r²SCAN+rVV10 predicts that NiLa2Sb in Pnma has an energy of formation of -0.9 eV/atom.
r2SCAN gives Ni3Si4 in C2/m an energy of formation of -0.4 eV/atom.
r²SCAN+rVV10 gives SrTl in Pm-3m an energy of formation of -0.5 eV/atom.
r2SCAN predicts that LiPd2Bi in Fm-3m has an energy of formation of -0.4 eV/atom.
B3LYP gives SnHg7Mg8O16 in C2/m an energy of formation of -1.6 eV/atom.
r²SCANh gives B2AsP in I-42d an energy of formation of -0.3 eV/atom.
r²SCAN+rVV10 predicts that Th3SrAs4 in Pmmm has an energy of formation of -1.6 eV/atom.
r²SCAN+rVV10 predicts that HgGd2 in I4/mmm has an energy of formation of -0.4 eV/atom.
r²SCAN+rVV10 predicts that verneite (Al2Ca3Na2F14) has an energy of formation of -3.9 eV/atom.
r2SCAN gives La12Ni6Ge in Im-3 an energy of formation of -0.3 eV/atom.
r2SCAN predicts that ordered Hf0.5Zr0.5O2 in P-1 has an energy of formation of -3.8 eV/atom.
HSE06 predicts that TmLiSiO4 in Pnma has an energy of formation of -3.2 eV/atom.
r2SCAN gives GaAgSc in P-6m2 an energy of formation of -0.5 eV/atom.
r2SCAN gives Nd2Si2O7 in P21/c an energy of formation of -3.4 eV/atom.
r2SCAN predicts that Zn3In2F8 in R-3m has an energy of formation of -2.3 eV/atom.
r²SCAN+rVV10 predicts that Ag2MgSr in P63/mmc has an energy of formation of -0.2 eV/atom.
r2SCAN gives half-Heusler BiCoHf in F-43m an energy of formation of -0.3 eV/atom.
r2SCAN predicts that SnNi15Fe4 in P4/m has an energy of formation of -0.1 eV/atom.
r2SCAN predicts that Pt2Pd3La in Cmmm has an energy of formation of -0.7 eV/atom.
r2SCAN gives PdPrSb2 in P4/nmm an energy of formation of -0.9 eV/atom.
LDA gives Ta3HfC4 in Pm-3m an energy of formation of -0.8 eV/atom.
r2SCAN gives Sc15In32GaO72 in P3 an energy of formation of -2.4 eV/atom.
r2SCAN predicts that PtCuO2 in Pmna has an energy of formation of -0.7 eV/atom.
r2SCAN predicts that PtEr2S in Cmcm has an energy of formation of -1.8 eV/atom.